r2SCAN gives K2LuIrO6 [Fm-3m] an interband ε2 (3 eV) of 1.3 and an interband ε2 (5 eV) of 0.21.

r2SCAN gives PdZnAl4 [I41/amd] an interband ε2 (3 eV) of 22 and an interband ε2 (5 eV) of 4.8.